Calculated properties

* Mn2NiIn3 in P4/mmm, +2% biaxial strain in the (110) plane: PBEsol mean density of states in a window of roughly ±0.2 eV centred on E_F 0.646 states/eV per atom, electron spin polarization in an energy window around E_F -21.68 %, maximum local spin moment 3.188 μB, energy difference ΔE with respect to the unstrained lattice 5.906 meV/atom, average in-plane stress (tensile positive) 3.075 GPa
* orthorhombic Zr2B3 in Cmcm, no. 63, under uniaxial strain of -1% in the [001] direction: r2SCAN+SOC mean density of states in a window of roughly ±0.2 eV centred on E_F 0.356 states/eV per atom